DFT results

PBEsol gives layered Sr-doped Pca2₁ ZrO2, Sr on 6.25% of cation sites filling adjacent cation planes ⊥ b in turn, with compensating vacancies on 3.12% of O sites (zero stress, Zr30Sr2O62 supercell, single domain, axis 1 ∥ long axis, axis 3 ∥ P (fluorite reference)) (remark: not checked against measurements) a piezoelectric coefficient e33 of -1.16 C/m2, a piezoelectric coefficient e31 of -1.37 C/m2, a piezoelectric coefficient e32 of -1.54 C/m2, a piezoelectric coefficient e15 of -0.40 C/m2 and a piezoelectric coefficient e24 of 0.58 C/m2.